Simulation summary

According to DFT-r2SCAN, ScMg2HfPd4 (R-3m) has a zz component of the Sc electric-field-gradient tensor in its principal axis system of -0.02 ×10²¹ V/m², a zz component of the Mg electric-field-gradient tensor in its principal axis system of -0.03 ×10²¹ V/m², a zz component of the Hf electric-field-gradient tensor in its principal axis system of 1.15 ×10²¹ V/m², a (V$_{xx}$ − V$_{yy}$)/V$_{zz}$ at the Hf site of 0.00, an absolute value of the nuclear quadrupole coupling constant of hafnium of 93.5 MHz and a highest NQR transition frequency for Hf of 20.0 MHz.

At the r2SCAN+rVV10 level, Cs$_{2}$K$_{3}$NpS$_{6}$ (C2/m) shows a nearest-neighbour Np–S distance of 2.47 Å, a nearest-neighbour K–S distance of 3.07 Å and a nearest-neighbour Cs–S distance of 3.38 Å.

At the DFT-r2SCAN level, Li$_{2}$AgRhCl$_{6}$ (R3) shows an energy separation ΔE to the next valence band of 0.00 eV.

According to HSE06 with spin–orbit coupling, SnGe3Te4 (R3m) has a m$_{e}$* (lightest direction) of 0.13 m_e, a conduction-band effective mass along the heaviest axis of 0.28 m_e, an electron DOS mass m$_{de}$ of 0.19 m_e, an effective conduction band density of states (300 K) of 2.1e+18 per cm³, a hole effective mass m$_{h}$* of 0.11 m_e and a hole effective mass along the lightest direction of 0.087 m_e.

According to DFT-r2SCAN, LaRh2B2 (Fddd) has an imaginary dielectric function ε$_{2}$ (interband only) at 0.5 eV of 51, an imaginary dielectric function ε$_{2}$ (interband only) at 0.75 eV of 25, an imaginary dielectric function ε$_{2}$ (interband only) at 1 eV of 16, an imaginary dielectric function ε$_{2}$ (interband only) at 1.25 eV of 13, an imaginary dielectric function ε$_{2}$ (interband only) at 1.5 eV of 13 and an imaginary dielectric function ε$_{2}$ (interband only) at 2 eV of 13.

At the r2SCAN+rVV10 level, Ni$_{2}$AsSe$_{2}$ (P6$_{3}$/mmc) shows a zz component of the Ni electric-field-gradient tensor in its principal axis system of 0.08 ×10²¹ V/m², a (V$_{xx}$ − V$_{yy}$)/V$_{zz}$ at the Ni site of 0.00, an absolute value of the nuclear quadrupole coupling constant of nickel of 0.323 MHz, a highest NQR transition frequency for Ni of 0.161 MHz, a zz component of the As electric-field-gradient tensor in its principal axis system of 11.6 ×10²¹ V/m² and a (V$_{xx}$ − V$_{yy}$)/V$_{zz}$ at the As site of 0.00.

According to DFT-r2SCAN, NaHg (Cmcm) has a plasma frequency of 4.85 eV, an rms band velocity at the Fermi level of 8.05 ×10⁵ m/s, an electrical resistivity times electron MFP of 18.4 ×10⁻¹⁶ Ω m², a min. plasma freq. of 3.25 eV, a maximum plasma frequency of 5.60 eV and a product of resistivity and electron mean free path along the most favourable axis of 14.4 ×10⁻¹⁶ Ω m².

According to DFT-r2SCAN, ScCu8Au3 (P3m1) has a volume-specific absorption cross-section σ$_{abs}$/V of a small sphere in H₂O (400–700 nm) of 17 μm²/μm³ and a volume-specific absorption cross-section σ$_{abs}$/V of a small sphere in H₂O (700–1350 nm) of 4.0 μm²/μm³.